{"compound": "vanadium telluride VTe2", "system": "sheet", "method": "HSE06", "remark": "doubtful: this k-mesh is coarse for a metal", "WF [eV]": 5.23}
{"compound": "orthorhombic MgBaTe2O7", "space_group": "Ama2", "system": "uniaxial strain ε = -3% along [100]", "method": "r2SCAN", "calculated minimum direct band gap [eV]": 2.778}